Computed values

According to TASK on r²SCAN geometries, Bi-doped InP (F-43m, 3.1×10²⁰ cm⁻³, 1.56% of P sites substituted) (periodically arranged neutral impurities, cell dimensions from r2SCAN+rVV10 for the undoped crystal, no spin-orbit interaction) (remark: not checked against measurements) has a ΔE on doping of the lowest split VBM level of -0.309 eV, a spectral weight carried by the lowest component of the split valence band maximum of 14 %, a dopant-induced energy shift of the second-lowest-lying state split from the valence-band edge of 0.090 eV and a VBM spectral weight (second split component from the bottom) of 84 %.

At the optB88-vdW//rev-vdW-DF2 level, RuCp2 adsorbed on Ru(0001) precovered with 7.5 NH per nm² (simulation cell of 1.59 nm² in the surface plane) (remark: the same calculation in rev-vdW-DF2 missed its lab check on clean surfaces; it binds differently on the clean surface) shows a change in adsorption energy relative to the clean surface (positive = weaker binding) of 0.10 eV.

According to harmonic transition-state theory on RPBE//rev-vdW-DF2, the surface reaction HCOO_ads → HCO_ads + O_ads on single-crystal Mo(111) has a log10 of the forward rate constant in s⁻¹ at 200 °C of 4.7, a log10 of the forward rate constant in s⁻¹ at 300 °C of 6.2, a log10 of the forward rate constant in s⁻¹ at 400 °C of 7.2 and a base-10 logarithm of the per-site reverse rate constant in s⁻¹ at 300 °C and unit coverages of 4.8.

According to HSE06 ΔSCF, an O atom (bonded to 3 Al at 1.71 to 1.87 Å; 2.9 Å from the defect's centre; 5.1 Å into the amorphous Al2O3 from the interface at the Ga face (0001) of Al0.25Ga0.75N) at an O vacancy (charge +2; 4.8 Å into the amorphous Al2O3 from the interface at the Ga face (0001) of Al0.25Ga0.75N) in a stack of Al<sub>2</sub>O<sub>3</sub>-covered Al<sub>0.25</sub>Ga<sub>0.75</sub>N(0001) (remark: atoms' shifts narrowly missed their lab check; one small model of the interface; the glass has partly ordered; includes a wider rearrangement of the stack) has an O 1s core-electron binding energy shift (ΔCEBE), zeroed at the interior average of the amorphous Al<sub>2</sub>O<sub>3</sub> film without the defect of 0.14 eV.

At the PBE0-D3(BJ)/SMD//B3LYP-D4 level, the aqueous cleavage of the Si-N bond of Si(NH2)2F-NHSiH3 (a cluster model of silicon nitride) by HF2⁻ (6 further explicit waters, etchant at 1 mol/L, associative path) (remark: this method missed its lab check) shows a free energy of the pre-reaction complex with respect to the isolated reactants at 25 °C of 20.4 kJ/mol, a ΔG<sub>TS1</sub> relative to the sum of the isolated reactants (Si–F bond making, T = 25 °C) of 39.0 kJ/mol, a relative Gibbs energy of intermediate 1 (adduct, 25 °C, separated reactants = 0) of -27.4 kJ/mol, a Gibbs energy ΔG of the 2nd intermediate (addition complex) relative to the infinitely separated reactants at 25 °C of 16.0 kJ/mol, a relative Gibbs energy of the third transition state (hydrogen transfer, 25 °C, separated reactants = 0) of 19.2 kJ/mol and a G(INT3, adduct) − G(separated reactants) at 25 °C of 2.9 kJ/mol.

According to r²SCAN+SOC, YCo2Si2 (I4/mmm) (remark: not checked against measurements) has an electron-phonon interaction constant lambda of 0.172, a transport electron-phonon coupling constant λ<sub>tr</sub> along a of 0.190, a transport electron-phonon coupling strength λ<sub>tr</sub> for current along c of 0.196 and a logarithmic average phonon frequency ω<sub>log</sub> of 26.8 meV.

According to HSE06 on r²SCAN geometries, an O atom (bonded to 4 In at 2.09 to 2.32 Å) in amorphous InGaZnO4 (defect-free, quenched sample 3) (remark: such values missed their lab check; a learned potential made the glass) has a C_Q (e²qQ/h) of ¹⁷O of 3.88 MHz.

According to PBE0-D3(BJ), gaseous Fe(CO)3 has a triplet → BS singlet spin-state energy ΔE of 38.6 kJ/mol.

At the PBEsol on r²SCAN geometries level, molybdenum interstitial in amorphous Ni<sub>50</sub>Zr<sub>50</sub> (relaxed from the largest voids, site-averaged) (remark: not checked against measurements; a learned potential made the glass) shows a dissolution energy relative to bulk Mo of 0.84 eV and a solution energy at the transition state of the lowest-barrier hop (bulk Mo reference) of 1.77 eV.

According to rev-vdW-DF2//r²SCAN+rVV10, the reaction Si2H6(g) → Si2H5* + H* (dissociative adsorption) at two neighbouring rebonded atoms at a step's foot (bare Si and bare Si) on clean Si(001)-(2×1) surface with rebonded SB step edges (4.73 nm² slab cell) (remark: not checked against measurements; a structure isn't fully relaxed; its electronic state is in doubt; the steps were kept buckled, though a level form with spins is lower in some methods) has a reaction energy relative to the separated reactants of -2.27 eV.

According to LAK on r²SCAN geometries, an O atom (neighbours Ga at 1.82 Å (which has 4 O), Ga at 1.89 Å (4 O), Zn at 1.93 Å (4 O); 3.48 Å from the defect) at interstitial H (charge -1; as H on metal; nearest metals Zn at 1.7 Å, Zn at 1.7 Å, Zn at 2.8 Å, Ga at 2.8 Å and Zn at 3.1 Å) in amorphous gallium-zinc oxide (1:2 Ga:Zn) (remark: such values missed their lab check; a learned potential made the glass; usually not the lowest form at this charge) has a C_Q (e²qQ/h) of ¹⁷O of 5.73 MHz and a η<sub>Q</sub> of 0.28.

According to PBEsol on r²SCAN geometries, potassium interstitial in amorphous TiSi<sub>2</sub>O<sub>6</sub> (Fermi energy at midgap) (remark: not checked against measurements; a learned potential made the glass) has a thermodynamically stable charge state of 1 e.

According to DFT-LDA, P42/nmc tetragonal Hf<sub>0.5</sub>Zr<sub>0.5</sub>O<sub>2</sub>, Sb on 6.25% of cation sites, compensating O vacancies on 1.56% of O sites (zero pressure, one Hf<sub>15</sub>Zr<sub>15</sub>Sb<sub>2</sub>O<sub>63</sub> SQS) (remark: not checked against measurements; the tetragonal cell is distorted, and is tetragonal only on average) has an average ion-clamped dielectric constant ε<sub>∞</sub> of 5.48.

At the transition-state theory on optB88-vdW//r²SCAN+rVV10 level, MoCl5 adsorbed on a full inhibitor layer of aniline (bound by aniline → C6H6N* + ½ H2; 4.3 per nm²), less one molecule per cell, on NiAl(110) (clean surface) (lateral cell area: 0.92 nm²) (remark: not checked against measurements; the inhibitors move aside, over an unknown barrier; with estimated vibrations) shows an Arrhenius E<sub>des</sub> for intact molecular desorption at 400 °C of 2.12 eV, a log10 of the rate coefficient for molecular desorption in s⁻¹ at 250 °C of -2.7, a log10 of the rate coefficient for molecular desorption in s⁻¹ at 400 °C of 1.9 and a log10 of the rate coefficient for molecular desorption in s⁻¹ at 550 °C of 4.8.

According to PBEsol ΔSCF on r²SCAN+rVV10 geometries, a C atom (bonded to 2 H, C and Al; C-C 1.54 Å, C-Al 2.00 Å) of intact adsorbed AlEt3 on bare, unpassivated (-111) surface of the monoclinic polymorph of HfO<sub>2</sub> (surface concentration Γ = 0.76 nm⁻²) (remark: not checked against measurements) has a C 1s binding energy shift relative to C bonded to 2 H, C and Al in gas-phase triethylaluminum of -0.81 eV.

According to DFT-LDA, orthorhombic LaGaO<sub>3</sub> (#62) has a static dielectric constant ε<sub>0</sub> (at 0 K) of 26.

According to transition-state theory on ωB97M-V//r²SCAN+rVV10, the reaction O-H* + SiMe2(tBu)(NMe2) → O-SiMe2(tBu)* + HNMe2 (SiMe2(tBu)(NMe2) = (tert-butyl)(dimethylamino)dimethylsilane) on methylated amorphous SiO2 (a model of SiOCH), with 2.8 Si-CH3 and 1.4 OH per nm² (1.45 nm² cell, gas at 10 Pa) (remark: r2SCAN+rVV10 missed its lab check on sticking probabilities; one patch of a glass that a learned potential made; the slab may have a lower form) has an Arrhenius activation energy of the reaction from the adsorbed state at 250 °C of 0.58 eV, a log k (base 10, k in s⁻¹) for the surface reaction from the adsorbed state at 250 °C of 5.9, a log k<sub>b</sub> (base 10, backward reaction, s⁻¹) at 250 °C of -1.7 and a log10 of the reactive sticking probability at 250 °C of -6.0.

At the r²SCAN on r²SCAN+rVV10 geometries level, an O atom (bonded to S, and to Ti of the surface) of intact adsorbed MeSO3H on pristine TiN (100) facet (surface concentration Γ = 0.86 nm⁻²) (remark: at best metastable, as a reacted form is lower) shows a ground-state partial charge on O from Bader analysis of -1.34 e, a net Bader charge of the core-ionized oxygen atom, core-hole charge included of -0.81 e and a Bader electrons gained by the adsorbate upon core-hole creation (overestimates the charge transfer) of 0.65.

According to ωB97M(2)//PBE0-D3(BJ), the gas-phase reaction InMe2(NH2) → InMe2 + NH2 (remark: not checked against measurements) has a BDE_298 of 327.9 kJ/mol.

According to r²SCAN, a Zn atom (neighbours O at 2.04, 2.06, 2.17 and 2.21 Å; H at 1.65 Å; nearest metal Zn at 2.96 Å; 1.65 Å from the defect) at interstitial H (charge -1; as H on metal; nearest metals Zn at 1.7 Å, Zn at 1.8 Å, In at 2.8 Å, Zn at 2.9 Å and Zn at 3.1 Å) in amorphous indium-zinc oxide (1:1 In:Zn) (remark: such values missed their lab check; a learned potential made the glass; usually not the lowest form at this charge) has a ⁶⁷Zn quadrupolar coupling constant C_Q of -14.8 MHz and a η<sub>Q</sub> of 0.64.

At the HSE level, CoZn13 (C2/m) (r2SCAN structure, axes c < b < a) shows an average Fermi velocity of 11.2 ×10⁵ m/s.

At the RPBE//r²SCAN+rVV10 level, the ligand transfer F* + HCOOH → HCOO* + HF, which hands HCOO to a top Zn atom (originally bonded to 4 F and 1 O) on F-terminated wurtzite ZnO(10-10) with 11.9 F/nm² (lateral cell area of 1.34 nm²) (remark: not checked against measurements; the surface is metastable, as it has a lower form) shows an adsorption energy before reaction (negative if bound) of -0.16 eV, a reaction energy at infinite separation of both reactants and products of 0.32 eV, an energy of the adsorbed product state with respect to the separated reactants of 0.44 eV and a desorption energy of the volatile product of -0.13 eV.

At the HSE06-D3(BJ)//r²SCAN+rVV10 level, the reaction O-H* + Hf(NMe2)4 → O-Hf(NMe2)3* + HNMe2 (with further changes of bonds; Hf(NMe2)4 = tetrakis(dimethylamido)hafnium) on a-Si<sub>2</sub>N<sub>2</sub>O surface with 1.7 NH<sub>2</sub> nm⁻², 3.4 OH nm⁻² and 3.4 NH nm⁻² (lateral cell area: 1.18 nm²) (remark: not checked against measurements; its edge-sharing tetrahedra may be unusually reactive; one patch of a glass that a learned potential made; other bonds change too; the slab has a lower form) shows an energy change of reaction from isolated reactants to adsorbed products of -2.24 eV, a reaction energy including product desorption, relative to the separated reactants of -1.81 eV and an E<sub>des</sub> of the gaseous product of 0.43 eV.

At the CCSD(T)//PBE0-D3(BJ) level, the gas-phase reaction Ti(NMe2)3(NEt2) → Ti(NHEt)(NMe2)3 + C2H4 (remark: not checked against measurements) shows a molar enthalpy of reaction, Δ_rH_m, at 298 K of 78.3 kJ/mol.

At the r²SCAN level, H in an interstitial site at the commensurate NiAl(110)/low-quartz SiO<sub>2</sub>(0001) interface with O termination on the SiO<sub>2</sub> side (lowest-energy site, one solute atom per 1.74 nm², 15:8 surface unit cell match, twist angle 30°, SiO<sub>2</sub> strain 2.9% and 0.8%) (remark: an idealized interface, with no sites tried inside the SiO2; the partner has distorted) shows a shortest H-Ni distance from the solute of 1.60 Å, a Bader charge of solute H of -0.29 e and an atomic volume of the H solute (Voronoi) of 13.9 Å3.

According to r²SCAN ΔSCF on r²SCAN+rVV10 geometries, an O atom (bonded to O, and to N of the surface) of intact adsorbed O2 on adsorbate-free β-Si<sub>3</sub>N<sub>4</sub>(0001) (surface concentration Γ = 0.67 nm⁻²) (remark: not checked against measurements; the surface is metastable, as it has a lower form; at best metastable, as a reacted form is lower; less sure, as electrons probably drifted into a level that the hole pulls down) has an O 1s CLS relative to O coordinated to 2 H in an isolated H<sub>2</sub>O molecule of -0.37 eV and a screening term in ΔE<sub>B</sub>(O 1s) relative to O bound to 2 H in H<sub>2</sub>O(g) of -4.28 eV.

At the r²SCAN with semicore states level, an O atom (bonded to 4 In at 2.10 to 2.27 Å) in amorphous In-Ga-Zn oxide (In:Ga:Zn = 4:1:1) (defect-free, quenched sample 3) (remark: such values missed their lab check; a learned potential made the glass) shows a C_Q (e²qQ/h) of ¹⁷O of 1.51 MHz.

According to HSE06 ΔSCF on r²SCAN geometries, an O atom (neighbours Zn at 2.05 Å (which has 4 O), In at 2.10 Å (5 O), In at 2.30 Å (6 O), In at 2.35 Å (6 O); 3.59 Å from the defect) at interstitial H (charge -1; as H on metal; nearest metals Zn at 1.6 Å, Zn at 1.7 Å, In at 3.0 Å, Zn at 3.3 Å and In at 3.4 Å) in amorphous indium-zinc oxide (2:1 In:Zn) (remark: not checked against measurements; a learned potential made the glass; usually not the lowest form at this charge; without the cell's charged background, about 0.2 eV higher per unit of positive charge) has an O 1s binding energy relative to the average for oxygen in the defect-free film of 0.08 eV.

At the PBEsol on r²SCAN+rVV10 geometries level, a β-Ga<sub>2</sub>O<sub>3</sub>(-201) slab in vacuum (2 cation layers, bulk space group C2/m) (bare slab, Miller indices for a 12.2 × 3.0 × 5.8 Å cell) (remark: not checked against measurements; the film left that phase as it relaxed, and what it became depends on the search) shows a slab energy in excess of the bulk crystal divided by the total area of both surfaces of 0.718 J m-2, an energy relative to the bulk β (C2/m) phase of 502.5 meV per cation and a magnitude of the vacuum potential step across the slab of 1.17 eV.

At the ωB97M-V/SMD//B3LYP-D4 level, the intermediate in the aqueous cleavage of the Si-N bond of Si(NHSiH3)2F-NHSiH3 (a cluster model of silicon nitride) by HCl (3 further explicit waters, etchant at 1 mol/L, its parts already together, associative path; at this point: adduct) shows a bond order (Wiberg) of the Si–N linkage to the departing fragment of 0.55, an intrinsic atomic orbital (IAO) charge on the Si center of 1.70 e, an IAO atomic charge on the departing N atom of -0.95 e and a WBI of the newly formed Si–Cl bond of 0.47.

At the rev-vdW-DF2 level, the band of the antisymmetric Si-C stretch of CH3 bonded to Si (mixed with the rock of CH3 bonded to Si; 2 modes per cell) at the reacting site after the step O-H* + SiMe3(NMe2) → O-SiMe3* + HNMe2 on hydroxylated α-Al<sub>2</sub>O<sub>3</sub>(0001) (15.3 bridging OH/nm²) (lateral cell size 1.4 nm²) (remark: such values missed their lab check in r2SCAN+rVV10; the product may have lower forms) shows an ω<sub>harm</sub> (intensity-weighted mean) of 643 cm^-1.

According to rev-vdW-DF2, CH<sub>3</sub>NH<sub>2</sub> adsorbed on the Al-terminated Al<sub>3</sub>Ti(110) surface (remark: this method missed its lab check) has an adsorption energy E<sub>ads</sub> (negative = bound) of -1.04 eV and a formation energy taking CH<sub>4</sub>(g), NH<sub>3</sub>(g) and H<sub>2</sub>(g) as reference states of -0.01 eV.